Calculated properties

When boron on the carbon site (site 1 of 2) in W2C (space group P-31m) (1 out of 9) is calculated with PBE, the substitution energy is -0.03 eV.